DFT results

formula	symmetry	case	method	remark	total spin moment per cell [μB]	max. atomic spin moment m_s [μB]
Hf₃S₅Se	P3m1	neutral Hf vacancy (site 2 of 3), simulation box of 36 atoms	rev-vdW-DF2	doubtful: the moment doesn't fit the electron count, so bands are partly filled on this k-mesh	1.621	0.178
ScAlSe3	P3m1	Sn substituting for Al, 1 in 7	rev-vdW-DF2	-	0.980	0.152
Al₅GaN₆	P31m	N-site C (site 2 of 3), substitution level 1/18	DFT-r2SCAN	-	0.999	0.302
lithium sulphide (Li₂S)	Immm	S-site Bi, 1-in-8 doping, with +3.6% equibiaxial strain parallel to (110)	SCAN	-	1	0.527
aluminium sulfide (Al₂S₃)	R3̄c	neutral Al vacancy, simulation box of 30 atoms	DFT-PBEsol	doubtful	0.086	0.014
PbFCl-type yttrium oxychloride	-	neutral H interstitial defect, simulation box of 24 atoms	DFT (LDA)	doubtful	0.031	0.003
rock-salt NaCl	Fm-3m	neutral Cl vacancy, 54-atom cell	DFT-r2SCAN	-	1	0.014
manganese(II) selenide (MnSe)	P3̄m1	neutral O interstitial defect, simulation box of 36 atoms	DFT-PBEsol	doubtful: the moment doesn't fit the electron count, so bands are partly filled on this k-mesh	0.610	3.929
AlGa₂In₃P₆	P3m1	neutral Ga self-interstitial, simulation box of 36 atoms	DFT-PBEsol	doubtful	0.000	0.000
Y2Sc3AlN6	C2/m	neutral Sc vacancy (site 2 of 2), 36-atom cell	DFT-PBE	doubtful	0.268	0.044
ordered Ge₀.₈Si₀.₂	I4̄m2	Si-site Mn, substitution level 1/6	DFT-r2SCAN	-	3	3.624
Mg3ZnO4	Pm-3m	Ga substituting for Mg, 1 in 12	DFT-r2SCAN	doubtful	0.406	0.079